Crystal, Symmetry, Case, Method, Result
AgP2(001) surface, "P21/c, #14", film thickness 7.2 Å, GGA-PBE, mean distance to the nearest neighbour 2.269 Å; distance between the film's outermost nuclei 6.052 Å; shortest distance between two atoms 2.108 Å
B2 AlNi(110) surface, -, film thickness 16.2 Å, GGA-PBEsol, surface energy 1.8 J/m2